Computed values

crystal  space group  system  method  remark  heat of formation [eV per atom]
SnGeTe2  Pmc21  sheet, 1 layer  rVV10  -  -0.02
HfTi2VSe8  P2/m  -  r2SCAN+D3(BJ)  -  -1.22
Ti$_{2}$VPt  Ama2  -  PBEsol  -  -0.62
MnNi$_{6}$Sb  P-6m2  -  r2SCAN  not the ground state; doubtful  -0.11
In$_{2}$S (indium(I) sulfide)  P31m  -  BEEF-vdW  doubtful: it includes the strain energy of another functional's geometry  -0.35
Cu$_{4}$MnHgGe$_{2}$Te$_{8}$  Amm2  -  GAM  doubtful: it includes the strain energy of another functional's geometry  -0.03
InGa4AsSb4  Imm2  -  r2SCAN+SOC  doubtful: it includes the strain energy of another functional's geometry  -0.26
BaNiGa$_{2}$  R-3m  -  SevenNet-l3i5 (machine-learned potential)  -  -0.43
RbCrVCl6  P312  -  PBEsol  -  -1.40
MnNi$_{3}$  P6$_{3}$/mmc  -  PBEsol  -  -0.06
NiOsAl$_{4}$B$_{4}$  P4/m  -  PBEsol  -  -0.23
Pt2Ni5Al7  P2/m  -  SevenNet-l3i5 (machine-learned potential)  -  -0.75
Pb$_{8}$Se$_{3}$TeS$_{4}$  Pm  -  r2SCAN  -  -0.63
MgSc$_{3}$Ir$_{2}$  P4/mmm  -  HSE06  doubtful: it includes the strain energy of another functional's geometry  -0.87
Zr$_{2}$Ag$_{3}$  P4/nmm  -  PBEsol  -  -0.12
SrMg$_{2}$As$_{2}$  P-3m1  -  LDA  doubtful: it includes the strain energy of another functional's geometry  -0.99